DFT results

Ca2PdAu3In2 (space group P3m1, No. 156), Na_Ca defect (14-fold site), 1 of 8 replaced by HSE06 → mean density of states in a window of roughly ±0.4 eV centred on EF 0.381 states/eV per atom
Y3Rh2Au3, film with its surfaces parallel to the (10-10) planes, ca. 12 Å thick, in the ordered crystal's own setting, outermost Rh sites occupied by Co by PBEsol → average nearest-neighbour interatomic distance 2.705 Å, z_max − z_min of the atomic positions 10.57 Å, distance from a substituent to the closest unsubstituted atom of the slab 2.574 Å
Zr5P2Se4 (space group C2/m, No. 12) by HSE06+D3(BJ) → mean density of states in a window of roughly ±0.4 eV centred on EF 0.257 states/eV per atom
Sc2V3O8 (100) surface (space group C2/m, No. 12), 5.0 Å thick by r2SCAN → total magnetic moment per atom 0.38 Bohr magnetons per atom
MgHgTe2 (space group P-4m2, No. 115) by r2SCAN → calculated largest spacing between adjacent energy levels near the Fermi level 0.997 eV, calculated ε(lowest unoccupied) − ε(highest occupied) 0.997 eV
InGa5Sb6 (space group P-4m2), Hg substituting for Ga (site 3 of 3), 1 in 10 by MS0 (remark: doubtful: it includes the strain energy of another functional's geometry) → substitutional energy 0.51 eV
In3GaSb4 (space group C2, No. 5), V_Sb× defect (site 2 of 2), pure-element reservoirs, 24-atom supercell by r²SCAN+SOC (remark: doubtful: it includes the strain energy of another functional's geometry) → ΔEf 0.62 eV
Zn8SeTe7 (space group P3m1), neutral Zn vacancy (site 3 of 8), 48-atom cell by r2SCAN (remark: doubtful: the moment doesn't fit the electron count, so bands are partly filled on this k-mesh) → cell spin magnetic moment 1.236 μ_B, maximum atom-resolved spin moment 0.193 μ_B
BaAgSi (space group P63/mmc, No. 194) by HSE06 → mean density of states in a window of roughly ±0.2 eV centred on EF 0.606 states/eV per atom
Sc8Te (space group P-62m, No. 189), V_Sc× defect (13-fold site), supercell size: 27 atoms, chemical potential limit: Te-rich by PET-OMAD-S (machine-learned potential) → ΔEf 1.71 eV
Sn4PtS10 (space group C2/m, No. 12) by SevenNet-0+D3(BJ) (machine-learned potential) → K0 26 GPa
Au5Ag2In6Sb2 (space group P1, No. 1), Ge_In defect (site 4 of 6), 1 of 12 replaced by r²SCAN+SOC (remark: doubtful: it includes the strain energy of another functional's geometry) → substitutional energy 0.91 eV